- tetragonal FrGe2F5 (I4/mmm, No. 139): r2SCAN+SOC hole effective mass (harmonic mean over directions) 0.605 m_e
- orthorhombic BaSrCa2Zn2Te6 (Amm2, No. 38): r2SCAN+D3(BJ) hole effective mass (harmonic mean over directions) 0.401 m_e, highest Γ-point phonon frequency of the simulation cell 208.4 cm-1, ΔH_mix relative to BaCaZnTe3 (Cmcm) and SrCaZnTe3 (Cmcm) 2.426 meV atom⁻¹
- CaMg2PAs (P3m1): TASK hole effective mass (harmonic mean over directions) 0.406 m_e
- tetragonal PbSnZn2Te4 (I-4, No. 82): DFT-r2SCAN hole effective mass (harmonic mean over directions) 0.628 m_e
- orthorhombic BeCdSe2 (Pmn2_1, No. 31): DFT (LDA) (remark: doubtful) hole effective mass (harmonic mean over directions) 0.712 m_e
- BeAg2SiS4 (I-4): r2SCAN+SOC hole effective mass (harmonic mean over directions) 0.956 m_e
- trigonal Rb3BrI2 (P-3m1, No. 164): DFT-r2SCAN hole effective mass (harmonic mean over directions) 1.506 m_e
- trigonal AlAsGeSe (P3m1, No. 156): r2SCAN+D3(BJ) hole effective mass (harmonic mean over directions) 0.353 m_e
- trigonal BaAl2SnO6 (P-3m1, No. 164): rVV10 hole effective mass (harmonic mean over directions) 3.128 m_e
- monoclinic Al7InO12 (Pm, No. 6): AK13 hole effective mass (harmonic mean over directions) 3.860 m_e
- orthorhombic SrMg2Si2O7 (Imm2, No. 44): AK13 (remark: doubtful) hole effective mass (harmonic mean over directions) 3.871 m_e
- PtGeS (P213): DFT-r2SCAN hole effective mass (harmonic mean over directions) 0.341 m_e, highest Γ-point phonon frequency of the simulation cell 352.5 cm-1
- monoclinic NaLiAg2Sr2S4 (Cm, No. 8): BEEF-vdW hole effective mass (harmonic mean over directions) 0.647 m_e, ΔH_mix relative to NaLi3Sr2S4 (Cm) and NaAg3Sr2S4 (Cm) -3.643 meV atom⁻¹
- hexagonal AgAuAl2O4 (P-6m2, No. 187): DFT-PBEsol hole effective mass (harmonic mean over directions) 0.434 m_e, Voigt–Reuss–Hill shear modulus 69.31 GPa, modulus of elasticity (Hill average) 184.5 GPa, C11 309.9 GPa, C12 93.13 GPa
- tetragonal K5AuO2Te (P4/mmm, No. 123): BLYP hole effective mass (harmonic mean over directions) 2.021 m_e
- rhombohedral MgZnC2N4 (R-3m, No. 166), 1/1 SL: DFT-r2SCAN hole effective mass (harmonic mean over directions) 1.278 m_e
- Sr2GaNbO6 (I4/m): DFT-PBEsol (remark: doubtful) hole effective mass (harmonic mean over directions) 1.675 m_e
- monoclinic Cd2Si2PSb2As (C2, No. 5): HISS+SOC hole effective mass (harmonic mean over directions) 0.182 m_e, highest Γ-point phonon frequency of the simulation cell 456.6 cm-1, ΔH_mix relative to Cd2Si2PAs3 (C2) and Cd2Si2PSb3 (C2) 25.50 meV atom⁻¹
- monoclinic K2AuCuSe2 (C2/m, No. 12): TASK (remark: doubtful) hole effective mass (harmonic mean over directions) 0.484 m_e
- Cu2ZnBr4 (I-42m): DFT-r2SCAN hole effective mass (harmonic mean over directions) 1.185 m_e
- LiTiPdAl (F-43m): DFT (LDA) hole effective mass (harmonic mean over directions) 1.212 m_e
- cubic NaCaBi (F-43m, No. 216): mBEEF hole effective mass (harmonic mean over directions) 1.533 m_e
- orthorhombic Cs2RbKH4 (Cmmm, No. 65): AM05 (remark: doubtful) hole effective mass (harmonic mean over directions) 0.727 m_e
- PdIn2F6 (Fm-3m): mBJ hole effective mass (harmonic mean over directions) 2.042 m_e
- orthorhombic Cd2BeSeTe2 (Imm2, No. 44): DFT-r2SCAN hole effective mass (harmonic mean over directions) 0.256 m_e, Voigt–Reuss–Hill shear modulus 18.83 GPa, modulus of elasticity (Hill average) 50.17 GPa, polycrystalline Poisson's ratio ν (Hill average) 0.332, aggregate compressional wave velocity VP 3.689 km s⁻¹
- Sn3SeS5 (P3m1): r2SCAN+D3(BJ) hole effective mass (harmonic mean over directions) 0.569 m_e
- monoclinic Y2BiSbSe6 (Pm, No. 6): GLLB-SC hole effective mass (harmonic mean over directions) 0.834 m_e
- rhombohedral Sr2SCl2 (R-3m, No. 166): r2SCAN+D4 hole effective mass (harmonic mean over directions) 1.288 m_e
- orthorhombic Ca4NSbTe (Cmcm, No. 63): DFT-r2SCAN hole effective mass (harmonic mean over directions) 0.311 m_e
- cubic Na2TaBiO6 (Fm-3m, No. 225): DFT-r2SCAN (remark: doubtful) hole effective mass (harmonic mean over directions) 1.513 m_e
- orthorhombic SrScAlTeSe3 (Aem2, No. 39): mTASK hole effective mass (harmonic mean over directions) 0.730 m_e
- tetragonal HfTi2Pt4Bi4 (I-42m, No. 121): DFT-PBEsol hole effective mass (harmonic mean over directions) 0.636 m_e, Voigt–Reuss–Hill shear modulus 38.03 GPa, modulus of elasticity (Hill average) 102.8 GPa, C11 158.9 GPa, C12 98.74 GPa